Calculations on a neutral Na_{Lu} center in Na3CaLuSe4 (P-43m) (cell size N_atoms = 36) with r²SCAN yield a total spin magnetic moment of the cell of 2 Bohr magnetons and a maximum local spin moment of 0.198 Bohr magnetons.
Calculations on InBTeF4 (F-43m) with PW91 yield a N(E) within ~0.4 eV of EF of 0.171 states/eV per atom.
With DFT-LDA, we obtain for the (001) surface of K (Im-3m) (5.2 Å film) a vacuum work function of 0.9 eV. In the lab, K (Im-3m) shows a work function of 2.2 eV (approximate value, photoelectric).
Calculations on N substituting for O in CaAg2GeO4 (I-42m) (1 in 16) with GGA-PBEsol (remark: doubtful) yield a total spin magnetic moment of the cell of 0.330 Bohr magnetons and a maximum local spin moment of 0.072 Bohr magnetons.
With HSE, we obtain for the (11-20) surface of HgZnSeTe (R3m) (4.4 Å film) an electron affinity χ of 3.5 eV.
Calculations on InGa5P2As4 (Pm) with GGA-PBEsol yield a cell length a of 6.932 angstrom, a b-axis length of 4.005 angstrom and a lattice parameter c of 9.787 angstrom.
With GGA-PBE, we obtain for the (11-20) surface of MgZn3O4 (R-3m) (4.6 Å film) a vacuum work function of 4.7 eV.
Calculations on a S_{N} center (next to 6 W) in TaW2N3 (P-6m2) (on 1 of 12 sublattice sites) with rVV10 (remark: doubtful: it includes the strain energy of another functional's geometry) yield a substitutional energy of 1.6 eV.